With r2SCAN meta-GGA, we obtain for a (100) slab of NiPtSi (I-4m2) (thickness t = 9.7 Å) a density of states within about 0.2 eV of the Fermi level of 0.398 states/eV per atom.
With GGA-PBE, we obtain for a (111) slab of L12 Ir<sub>3</sub>Ta (Pm-3m) (thickness t = 9.1 Å) a density of states within about 0.2 eV of the Fermi level of 0.824 states/eV per atom.
Calculations on the (11-20) surface of MnFe3 (P-6m2) (4.9 Å film) with GGA-PBEsol (remark: doubtful: the cells may differ in a second way, such as a distortion that only some of them made, so their differences needn't come from the stated change) yield a density of states within about 0.2 eV of the Fermi level of 1.894 states/eV per atom.
Calculations on a (111) slab of face-centered cubic cadmium (thickness t = 12.6 Å) with GGA-PBE yield a density of states within about 0.2 eV of the Fermi level of 0.356 states/eV per atom.
Calculations on β-cobalt with GGA-PBEsol (remark: doubtful) yield a density of states within about 0.2 eV of the Fermi level of 2.088 states/eV per atom and a mean Fermi velocity of 3.232 10⁵ m/s.
Calculations on a (001) slab of Ni<sub>2</sub>CoSi<sub>6</sub> (Immm) (thickness t = 22.6 Å) with AM05 yield a density of states within about 0.2 eV of the Fermi level of 0.185 states/eV per atom.
Calculations on a (100) slab of Bi<sub>2</sub>InTl (Pmma) (thickness t = 7.2 Å) with GGA-PBEsol (remark: doubtful) yield a density of states within about 0.2 eV of the Fermi level of 0.599 states/eV per atom.
Calculations on a (101) slab of ThCr2Si2-type Ru<sub>2</sub>BaAs<sub>2</sub> (I4/mmm) (thickness t = 7.9 Å) with GGA-PBEsol yield a density of states within about 0.2 eV of the Fermi level of 0.940 states/eV per atom.
With GGA-PBEsol, we obtain for iron diantimonide (Pnnm) (remark: doubtful) a density of states within about 0.2 eV of the Fermi level of 0.492 states/eV per atom.
With LDA (VWN), we obtain for a (111) slab of L12 FePd<sub>3</sub> (Pm-3m) (thickness t = 6.7 Å) a density of states within about 0.2 eV of the Fermi level of 1.027 states/eV per atom, a spin polarisation near the Fermi level of -48.19 % and a largest spin moment on one atom of 3.308 μB.
With DFT-LDA, we obtain for the (110) surface of rock-salt HfC (Fm-3m) (6.5 Å film) a density of states within about 0.2 eV of the Fermi level of 0.266 states/eV per atom.
Calculations on a (010) slab of VNbP<sub>2</sub> (Imm2) (thickness t = 8.2 Å) with GGA-PBE yield a density of states within about 0.2 eV of the Fermi level of 0.813 states/eV per atom.
With GGA-PBE, we obtain for the (100) surface of orthorhombic Cu2GeSe3 (Imm2) (8.0 Å film) (remark: doubtful) a density of states within about 0.2 eV of the Fermi level of 0.159 states/eV per atom.
Calculations on a (11-20)-oriented slab of Sn<sub>2</sub>PdAu (ca. 8 Å thick) with GGA-PBEsol yield a density of states within about 0.2 eV of the Fermi level of 0.645 states/eV per atom.
With GGA-PBEsol, we obtain for a (10-10)-oriented slab of CuSn (ca. 7 Å thick) (remark: doubtful) a density of states within about 0.2 eV of the Fermi level of 0.476 states/eV per atom.
Calculations on a 2D sheet of tantalum diselenide (P6<sub>3</sub>/mmc) (4-layer slab) with optB88-vdW yield a density of states within about 0.2 eV of the Fermi level of 0.829 states/eV per atom.
With GGA-PBE, we obtain for the (100) surface of IrRh5 (C2/m) (6.6 Å film) a density of states within about 0.2 eV of the Fermi level of 1.739 states/eV per atom.
Calculations on a (0001) slab of Al<sub>3</sub>Cu<sub>2</sub> (P-3m1) (thickness t = 20.0 Å) with DFT-LDA yield a density of states within about 0.2 eV of the Fermi level of 0.303 states/eV per atom.
With rSCAN, we obtain for a (001) slab of ZnLi (Fd-3m) (thickness t = 5.9 Å) a density of states within about 0.2 eV of the Fermi level of 0.371 states/eV per atom.
With GGA-PBEsol, we obtain for a (110) slab of NbScSi<sub>4</sub> (F222) (thickness t = 6.4 Å) a density of states within about 0.2 eV of the Fermi level of 0.682 states/eV per atom.
With GGA-PBEsol, we obtain for TaSiC2 (R3m) a density of states within about 0.2 eV of the Fermi level of 0.387 states/eV per atom, a mean Fermi velocity of 3.709 10⁵ m/s, a shear modulus (Hill average) of 91.83 GPa, a Young's modulus (Hill average) of 240.4 GPa, an elastic constant C11 of 399.9 GPa and an elastic constant C12 of 124.4 GPa.
With revPBE, we obtain for a (110) slab of B2 FeCo (thickness t = 6.0 Å) a density of states within about 0.2 eV of the Fermi level of 0.741 states/eV per atom, a spin polarisation near the Fermi level of -59.79 % and a largest spin moment on one atom of 2.918 μB.
Calculations on Hf<sub>2</sub>NP (R-3m) with GGA-PBE yield a density of states within about 0.2 eV of the Fermi level of 0.223 states/eV per atom and a mean Fermi velocity of 4.436 10⁵ m/s.
With GGA-PBEsol, we obtain for MnP-type iridium monosilicide a density of states within about 0.2 eV of the Fermi level of 0.425 states/eV per atom.